Computed values

Compound  Symmetry  Case  Theory  Remark  Excess energy with respect to bulk at 0 K [eV/atom]  (E − E_bulk)/A at 0 K (A the nominal surface area) [J m-2]
scandium trialuminide  Pm-3m, No. 221  self-supporting film (orientation (111), thickness 2.36 nm), thickness of 10 atomic planes  r²SCAN  not checked against measurements  0.122  1.35